We ran r²SCAN+rVV10 on one CO2 molecule in borosilicate glass with a 4:15 molar ratio of boron to silicon (model composition Si$_{30}$B$_8$O$_{72}$) (guest in the most stable position of one cell, its centre 2.85 Å from the nearest atom of the empty glass, nearest guest–host pair C–O at 2.86 Å) (remark: not checked against measurements; the glass is a bond-switching model) and found that its solution energy (relative to the free gas, negative if bound) is -0.48 eV and its ZPE correction to the solution energy is 0.02 eV.
We ran DD-r²SCAN on a Si$_{Hf}$-P$_{Si}$ pair in hafnium silicate (I4$_1$/amd) (minimum-energy configuration at every charge state) (remark: the supercell may bias an open shell's anisotropy; not checked against measurements) and found that its lowest eigenvalue of the elastic dipole tensor in charge state 0 (positive for lattice expansion) is -7.9 eV, its median of the three elastic dipole tensor eigenvalues for the defect with charge 0 (positive when the crystal tends to expand) is -2.3 eV and its highest principal component of the elastic dipole tensor, P$_{max}$ (charge state 0, positive for expansion of the host) is 4.7 eV.
When a Ga atom (bonded to 4 O; 3.74 Å from the defect) at interstitial H (charge -1; as H on metal; nearest metals Ga at 1.5 Å, Ga at 2.4 Å, Ga at 3.1 Å, Ga at 3.2 Å and Ga at 3.3 Å) in Ga$_2$O$_3$ in the amorphous phase is calculated with r2SCAN meta-GGA (remark: not checked against measurements; a learned potential made the glass; usually not the lowest form at this charge; without the cell's charged background, about 0.2 eV higher per unit of positive charge; with the core hole its sign may differ), the initial-state gallium 1s core-electron binding energy minus its mean value in the film without defects is 0.00 eV and the Ga 1s binding energy shift without final-state effects, relative to the same atom in the absence of the defect is -0.10 eV.
We ran ωB97M-V/C-PCM//B3LYP-D4 with no outer waters and a literature proton hydration energy on the aqueous hydrolysis step [Ga(C$_{10}$H$_{12}$N$_2$O$_8$)]⁻ + H$_2$O → [Ga(C$_{10}$H$_{12}$N$_2$O$_8$)(OH)]²⁻ + H⁺ (ligand, in any protonation state: ethylenediaminetetraacetate) (remark: the same calculation in ωB97M-V/SMD missed its lab check) and found that its pKa value at 25 °C is 13.5.
When an In atom (bonded to 6 O; 3.45 Å from the defect) at interstitial H (charge +1; as a hydroxyl; nearest metals In at 2.6 Å, In at 2.6 Å, In at 2.6 Å, In at 2.8 Å and In at 3.4 Å) in a-InZnO (In:Zn = 5:1) is calculated with r2SCAN meta-GGA (remark: not checked against measurements; a learned potential made the glass; without the cell's charged background, about 0.2 eV higher per unit of positive charge; with the core hole its sign may differ), the initial-state indium 1s core-electron binding energy minus its mean value in the film without defects is 0.28 eV and the In 1s binding energy shift without final-state effects, relative to the same atom in the absence of the defect is 0.00 eV.
We ran r2SCAN meta-GGA on a v$_{Ge}$-P$_{Ge}$ pair in zinc-blende SiGe (F$\bar{4}$3m) (chemically ordered alloy, total spin moment of 0 μ_B in the +1 charge state and 1 μ_B in the 0 charge state, with the 0 state in a metastable geometry) (remark: the same atoms are lower as another defect; such values missed their lab check) and found that its reorganisation energy λ for q = +1, starting at the q = 0 equilibrium geometry is 0.09 eV, its Huang–Rhys S of the final charge state +1 after a vertical transition at the geometry of charge state 0 is 10, its effective phonon energy ħΩ in charge state +1, along the +1/0 configuration coordinate is 9 meV, its reorganisation energy λ for q = 0, starting at the q = +1 equilibrium geometry is 0.10 eV, its Huang–Rhys S of the final charge state 0 after a vertical transition at the geometry of charge state +1 is 13 and its effective phonon energy ħΩ in charge state 0, along the +1/0 configuration coordinate is 8 meV.
We ran r²SCAN ΔSCF on r²SCAN+rVV10 geometries on an F atom (bonded to Hf of the surface) of reacted F2 (split into 2 × F (on Hf)) on amorphous HfO$_2$ with a surface fluorine density of 6.7 nm⁻² (θ = 0.84 nm⁻²) (remark: its lab check passed, but had no case like this; one small patch, and a learned potential made the glass; the surface is metastable, as it has a lower form; other products may be lower) and found that its F 1s binding energy (referenced to the vacuum level of the adsorbate-free surface, calibrated to one measured line) is 689.14 eV.
We ran r2SCAN meta-GGA on an O atom (bonded to 1 In and 3 Zn; 3.78 Å from the defect) at an O vacancy holding one H (charge -1; as H on metal; the missing O was bonded to 1 In, 1 Ga and 1 Zn; nearest metals Zn at 1.5 Å, In at 2.1 Å, Ga at 2.5 Å, Zn at 3.3 Å and Zn at 3.4 Å) in amorphous InGaZnO_x (In/Ga/Zn molar ratio 5/1/3) (remark: not checked against measurements; a learned potential made the glass; it may ionize in a larger cell; metals trap two of the electrons, and in HSE06 such forms are almost never as stable as charge +1; without the cell's charged background, about 0.2 eV higher per unit of positive charge; with the core hole its sign may differ) and found that its initial-state oxygen 1s core-electron binding energy minus its mean value in the film without defects is -0.18 eV and its O 1s binding energy shift without final-state effects, relative to the same atom in the absence of the defect is -0.21 eV.
We ran r2SCAN meta-GGA on B trapped at a vacancy of N in TiAlN2 (I41/amd) (B next to 3 Ti and 3 Al) and found that its q$_{Bader}$(B) is -2.39 e and its B Bader volume is 14.1 Å³.
When Al$_3$Ir (P6$_3$/mmc) (Na$_3$As structure, sheared on the (11$\bar{2}$0) plane in the [1$\bar{1}$00] direction, all other stresses zero) is calculated with DFT (PBEsol) (remark: the same calculation in r2SCAN missed its lab check), the ideal shear strength (ISS) taken as the first peak in true stress is 6.36 GPa.
When the reaction C(CH3)3* → H* + CH2C(CH3)2(g) (β-hydride elimination; the group's β H atom goes to the Ga atom that bore the alkyl) at two bonded surface atoms (Ga-C(CH3)3 and bare As) on otherwise uncovered (110) surface of GaAs (1.35 nm² simulation cell) is calculated with r²SCAN+rVV10 (remark: the saddle covers only a later part of the step; the surface rearranged as it relaxed), the ZPE correction to E$_a$ is -0.21 eV.
We ran optB86b-vdW on r²SCAN geometries on Os migration by the interstitial mechanism in TaC (Fm-3m) (remark: not checked against measurements) and found that its migration barrier in all three dimensions is 1.25 eV and its dissolution energy of Os at the rate-limiting saddle point (reference: bulk osmium) is 11.37 eV.
When the band of the O-H stretch of hydrogen-bonded OH bonded to Si (the 3rd highest in wavenumber of 3 such; one mode per cell) at the reacting site after the step O-H* + HfCl4 → O-HfCl3* + HCl on OH-terminated 4H-SiC(0001) (one OH per surface Si atom) (slab model with a cell area of 1.0 nm²) is calculated with DFT (PBEsol) (remark: an idealized termination; the product may have lower forms), the ω$_{harm}$ is 3180 cm^-1.
We ran r²SCAN+rVV10 on γ-InSe (R3m) with Zn on 3.12% of the In sites (5.3×10²⁰ cm⁻³) (bulk layered crystal, periodic array of neutral dopants, site beside 3 Se and 1 In (in its layer's lower half, along z), at the undoped r2SCAN+rVV10 lattice, site symmetry 3m) (remark: not checked against measurements; another form is close in energy, and other methods may prefer it) and found that its mean radius R$_1$ of the first coordination shell of Zn is 2.518 angstrom, its distance from Zn to its closest neighboring atom is 2.475 angstrom, its largest distance from Zn to a nearest neighbor is 2.649 angstrom, its shift of Zn away from its nominal lattice site is 0.16 angstrom, its mean NN distance d$_{NN}$ of the replaced atom (undoped host) is 2.680 angstrom and its mean linear eigenstrain of the cell is -0.344 %.
When a free-standing (100) film of 6 cation layers cut from non-polar orthorhombic (Pbcn) ZrO2 (indexed on a 5.0 × 5.6 × 5.2 Å cell, in-plane lattice relaxed, with areas as cut, bare) is calculated with r²SCAN+rVV10 (remark: not checked against measurements; the Pbcn crystal isn't quite a minimum; the film left that phase as it relaxed, and what it became depends on the search), the slab energy in excess of the bulk crystal divided by the total area of both surfaces is 1.382 J/m^2, the excess energy over the monoclinic bulk crystal (space group P21/c) is 560.7 meV per cation and the absolute vacuum-level difference between the two surfaces is 0.00 eV.
When an In atom (bonded to 5 O; 3.56 Å from the defect) at interstitial H (charge -1; as H on metal; nearest metals In at 1.8 Å, In at 2.3 Å, Ga at 2.5 Å, In at 3.2 Å and Ga at 3.5 Å) in a-InGaO (In:Ga = 2:1) is calculated with HSE06 on r²SCAN geometries (remark: such values missed their lab check, which had only other elements; a learned potential made the glass; usually not the lowest form at this charge), the ¹¹⁵In quadrupolar coupling constant C_Q is 387 MHz.